Simulation summary

Pb₄SeS₃ (Pm3̄m) by DFT (PBE) => bulk modulus 51 GPa
Co₃Au (Pm3̄m) by DFT (PBE) => bulk modulus 186 GPa
SnTiO₄ (Pmmm) by DFT (PBEsol) => bulk modulus 209 GPa
InGaP₆O₁₈ (P1) by MACE-MPA-0+D3(BJ) (machine-learned potential) => bulk modulus 55 GPa
L12 Ag3Au (Pm-3m) by PET-OMAD-S (machine-learned potential) => bulk modulus 123 GPa
Ti₂Ni₂GeSi (P2₁/m) by MACE-MPA-0 (machine-learned potential) => bulk modulus 161 GPa
chalcopyrite MgSiP₂ by PET-OMat-S (machine-learned potential) => bulk modulus 70 GPa
SiGe7 (P-43m) by DFT (PBEsol) => bulk modulus 72 GPa